DFT results

According to ωB97X-D3(BJ), gaseous BeI (name: beryllium monoiodide) has a zero-point energy of 0.039 eV and a harmonic wavenumber of 622 cm-1.
At the PBEsol ΔSCF on r²SCAN+rVV10 geometries level, a C atom (bonded to 3 H and C) of intact adsorbed EtCOOH on clean NiSi(010) slab (Miller indices referred to the Pnma cell with b shortest) (coverage 0.89 per nm²) (remark: not checked against measurements; the thin slab distorts; the surface is metastable, as it has a lower form; at best metastable, as a reacted form is lower; a bond of the surface opens) shows a core-level C 1s binding-energy shift (relative to C bonded to 3 H and C in gaseous EtCOOH, after adding the adsorbate-free surface's work function) of -1.83 eV.
According to r²SCAN+rVV10, SiMe3(NMe2) adsorbed on bare RuO2(110) (coverage 0.85 per nm², intact) (remark: the slab's magnetism is unchecked; the slab's magnetism is probably much exaggerated; at best metastable, as a reacted form is lower in r2SCAN+rVV10) has a shortest bond from adsorbate C to surface Ru of 2.60 Å, a shortest bond from adsorbate N to surface Ru of 2.43 Å, a largest change in Si-N bond length on adsorption of 0.106 Å, a largest change in C-N bond length on adsorption of 0.040 Å and a largest change in Si-C bond length on adsorption of -0.014 Å.
According to HSE06 on r²SCAN+rVV10 geometries, Y/Ta co-substituted rutile TiO2 (1 Y and 1 Ta per 16 f.u., each replacing one Ti) (lowest arrangement found, stress-free, space group Cm) (remark: not checked against measurements; the rutile cell can't hold a distortion that may lower it) has a calculated band gap of 3.37 eV.
At the PBEsol (partly with r²SCAN force constants) + T-matrix and Boltzmann transport level, a C_Ga center in β-Ga2O3 (#12) (tetrahedral Ga site, charge +1, C relaxed off the site, no free-carrier scattering, 1e20 defects/cm³, averaged over directions) (remark: the same calculation in r2SCAN missed its lab check on dopants that give free carriers; the defect's scattering is probably a little low) shows a lattice thermal conductivity at 200 K of 20.9 W/(m K), a lattice thermal conductivity at 400 K of 10.5 W/(m K) and a lattice thermal conductivity at 600 K of 7.12 W/(m K).
At the HSE06 (relaxed in HSE06) level, hydrogen interstitial (H_i) in amorphous In-Ga oxide with In:Ga = 2:1 (180-atom sample no. 2, Fermi level at the conduction band minimum, against ½H2) (remark: a learned potential made the glass; not checked against measurements; includes a lasting rearrangement of the glass) shows a formation energy at the most stable site (charge -1, as a hydroxyl beside two trapped electrons) of 0.59 eV.
At the rev-vdW-DF2 level, the reaction 53/3 CuAl2(s) + Cu(dmap)2(g) → 2/3 Al2O3(s) + 10/3 Al4C3(s) + 56/3 CuAl(s) + 2 AlN(s) + 12 H2(g) (dmap: 1-dimethylamino-2-propoxide) (remark: this method missed its lab check, putting depositions too far uphill) shows an electronic reaction energy of -14.65 eV, a reaction free energy with each gas at 1 bar (200 °C) of -22.40 eV, a reaction free energy with each gas at 1 bar (300 °C) of -23.42 eV and a reaction free energy with each gas at 1 bar (400 °C) of -24.47 eV.
At the transition-state theory on RPBE with r²SCAN+rVV10's prefactor level, a single Co adatom on a 1-ML pseudomorphic Ag overlayer on Mo(110) (remark: not checked against measurements; the clean slab's structure differs between functionals; the added element's arrangement is assumed) shows a rate per path of hopping in the easiest direction (25 °C) of 2.7e+08 s⁻¹, a rate per path of hopping in the easiest direction (100 °C) of 1.7e+09 s⁻¹, a rate per path of hopping in the easiest direction (250 °C) of 1.4e+10 s⁻¹ and a rate per path of hopping in the easiest direction (400 °C) of 4.3e+10 s⁻¹.
According to ωB97M-V/SMD//B3LYP-D4 with 12 explicit outer waters, the formation of [VCl2(H2O)4]⁺ from [VCl(H2O)5]²⁺ and Cl⁻ in water with loss of H2O (remark: this method missed its lab check; the method's mean absolute error on like measurements is 1.8 log units) has a log10 of the binding constant at 25 °C of -1.5 and a standard Gibbs energy of reaction at 25 °C of 8.5 kJ/mol.
At the HSE06 on r²SCAN geometries level, an O atom (bonded to 1 In and 2 Ga; 3.27 Å from the defect) at interstitial H (charge -1; as a hydroxyl; nearest metals Ga at 2.6 Å, Zn at 2.6 Å, Zn at 2.7 Å, In at 3.0 Å and Ga at 3.2 Å) in amorphous-phase InGaZnO4 (remark: such values missed their lab check; a learned potential made the glass; it may ionize in a larger cell; metals trap two of the electrons, and in HSE06 such forms are almost never as stable as charge +1; includes a lasting rearrangement of the glass) shows a quadrupole coupling C_Q of ¹⁷O of 4.79 MHz.
According to unimolecular rate theory on PBE0-D3(BJ), gaseous Rh(C2H4)2(acac) (10 Pa in 100 Pa of N2, acac: acetylacetonate) (remark: the same calculation in ωB97M-V missed its lab check on main-group rates) has a log10 of an upper bound on the total one-step unimolecular decomposition rate in s⁻¹ (100 °C) of -5.2, a log10 of an upper bound on the total one-step unimolecular decomposition rate in s⁻¹ (200 °C) of 0.0, a log10 of an upper bound on the total one-step unimolecular decomposition rate in s⁻¹ (300 °C) of 3.3, a log10 of an upper bound on the total one-step unimolecular decomposition rate in s⁻¹ (400 °C) of 5.5 and a temperature at which an upper bound on the total one-step unimolecular decomposition rate reaches 0.01 s⁻¹ of 155 °C.
According to DFT-HSE06, Ga on Si's site next to interstitial C in diamond cubic Si (Fd-3m) (charge 0, spin 1/2, about C2v symmetry, nucleus: Si with 1 Ga at 2.32 Å and 3 Si at 2.33 to 2.34 Å, 3.51 Å from the atom with the most spin, mean of 2 alike) (remark: the isotropic part lacks core polarization) has an isotropic ²⁹Si hyperfine coupling a of -39.6 MHz and an axial ²⁹Si hyperfine coupling b (A∥ = a + 2b) of -4.78 MHz.
At the r²SCAN ΔSCF on r²SCAN+rVV10 geometries level, a surface Hf atom (bonded to 6 O, and to O of the adsorbate; 1.8 Å below the adsorbate-free surface's top heavy atom) beside the adsorbed product of the step (O)2Hf(NEtMe)2* + H2O → (O)2Hf(NEtMe)(OH)* + HNEtMe (earlier: Hf(NEtMe)4 binds at O-H and loses NEtMe as HNEtMe, then the grafted group loses NEtMe as HNEtMe to another O-H) on HfO2(-111) (monoclinic, hydroxylated, 2.3 terminal OH nm⁻² + 2.3 bridging OH nm⁻²) (coverage 0.76 per nm²) (remark: its lab check passed, but had no case like this; its calibration, in a metal, may not carry over; the product may have lower forms; less sure for a transition metal in a compound) shows a core-level Hf 4f7/2 binding energy (from the vacuum level of the adsorbate-free surface, calibrated to one measured line) of 21.43 eV.
According to DLPNO-CCSD(T)/CBS//B3LYP-D4 plus ωB97M-V/SMD solvation, acid hydrolysis of the Si–N bond of Si(OH)2-NH in the Si(OH)2NH(SiH2NH) ring (silicon nitride cluster model) with H3O⁺ in aqueous solution (3 further explicit waters, etchant at 1 mol/L, associative path) (remark: this method missed its lab check; the change with temperature is unreliable; ωB97M-V's Si-N barriers are far below those from measured etch rates) has a log10 of the Eyring rate per bond in s⁻¹ (80 °C, 1 mol/L of etchant) of 10.5 and a log10 of the Eyring rate per bond in s⁻¹ (160 °C, 1 mol/L of etchant) of 9.4.
According to ωB97M-V/SMD//B3LYP-D4, Si-N bond breaking by aqueous NH4⁺/HF2⁻ etchant in the Si nitride model cluster Si(NH2)3-N(SiH3)2 (3 further explicit waters, etchant at 1 mol/L, its parts already together, an alternative to the lowest path found, associative path) (remark: this method missed its lab check; ωB97M-V's Si-N barriers are far below those from measured etch rates) has a Gibbs energy barrier at 25 °C (largest rise from the reactants or any minimum reached first) of 118.0 kJ/mol.
At the r²SCAN + transition-state theory with r²SCAN vibrations level, the Ti adatom on TiSi2(010) (C49 structure, Si-terminated) (ideal cut, lowest-energy termination) (remark: this method missed its lab check on pure metals' adatoms; its lowest form is Si vacancy plus Ti on Si's site plus 2 × Si adatom; a lower path may exist; this ideal face wouldn't be stable in equilibrium) shows a log10 of the defect's own diffusion coefficient in cm²/s at 300 °C (across [100]) of -10.1, a log10 of the surface mass-transport diffusivity δD in cm³/s at 100 °C (across [100], stoichiometric crystal) of -33.2, a log10 of the surface mass-transport diffusivity δD in cm³/s at 300 °C (across [100], stoichiometric crystal) of -25.5 and a log10 of the surface mass-transport diffusivity δD in cm³/s at 400 °C (across [100], stoichiometric crystal) of -23.3.
According to r²SCAN-D4//ωB97X-D3(BJ), the gas-phase dissociation ZrCl2(OEt) → ZrCl2 + OEt (remark: not checked against measurements; a structure keeps a stray imaginary mode) has a bond dissociation energy at 0 K of 5.09 eV.
At the PBEsol ΔSCF on r²SCAN+rVV10 geometries level, an O atom (in a molecule with no bond to the surface; bonded to H and C; donating an H bond to O) of intact adsorbed tBuCOOH on OH-terminated amorphous SiO2 (4.1 OH nm⁻²) (coverage 0.69 per nm²) (remark: its lab check passed, but had no case like this; one small patch, and a learned potential made the glass; the surface is metastable, as it has a lower form) shows a core-level O 1s binding energy (from the vacuum level of the adsorbate-free surface, calibrated to one measured line) of 539.40 eV and a core-level O 1s binding-energy shift (relative to the substrate's own line) of 1.24 eV.
According to DFT-r2SCAN, a substitutional chlorine impurity (Cl_O) in amorphous In-Ga-Zn-O of composition In:Ga:Zn = 1:3:6 (at an O site originally bonded to Ga at 1.83 Å, Zn at 2.04 Å, In at 2.13 Å) (remark: a learned potential made the glass; not checked against measurements; one site in one model; in a larger cell the conduction band may take its electrons) has a transition level below conduction band (+1/-1) of -0.71 eV.
At the RPBE level, tetragonal V3B2 (#127) (remark: not checked against measurements) shows a Fermi surface area summed over both spins of 22.3 Å⁻², a mean Fermi velocity of 4.31 ×10⁵ m/s and a density of states at the Fermi level of 0.346 states/(eV atom).
At the optB88-vdW//r²SCAN+rVV10 level, tetrakis(ethylmethylamido)hafnium adsorbed on β-Si3N4(0001) with surface group densities of 6.0 nm⁻² (OH) and 6.0 nm⁻² (NH) (1.50 nm² cell) (remark: not checked against measurements; the slab has a lower form) shows a molecular adsorption energy (negative if bound) of -1.36 eV.
According to ωB97M-V/SMD//B3LYP-D4 with no outer waters, [Ni(NO3)2(H2O)4] (solvent: water) (octahedral, triplet, ligand bound by 2 O; ligand, in any protonation state: nitrate) has a HOMO energy of -10.284 eV, a LUMO energy (may be a diffuse state) of 0.576 eV, a continuum solvation energy of -187.0 kJ/mol and a dipole moment of 17.97 D.
According to ωB97M-V//ωB97X-D3(BJ), the appearance of Cl⁺ from gaseous SnHCl under electron impact (co-products: SnH + 2 e⁻) (remark: not checked against measurements) has a thermochemical threshold energy at 0 K of 16.83 eV.
According to DFT-HSE06, a Si_Al center in theta-Al2O3 (in its lowest form at each charge) (remark: not checked against measurements) has a change in formation energy at a hydrostatic volume change of -1.5% (charge -1, Fermi level at the valence band top) of 75 meV, a change in formation energy at a hydrostatic volume change of +1.5% (charge -1, Fermi level at the valence band top) of -76 meV, a change in formation energy at -2% biaxial strain in the (001) plane (charge -1, Fermi level at the valence band top) of 4 meV, a change in formation energy at +2% biaxial strain in the (001) plane (charge -1, Fermi level at the valence band top) of -30 meV, a change in formation energy at -1% strain under uniaxial stress along [100] (charge -1, Fermi level at the valence band top) of 61 meV and a change in formation energy at +1% strain under uniaxial stress along [100] (charge -1, Fermi level at the valence band top) of -62 meV.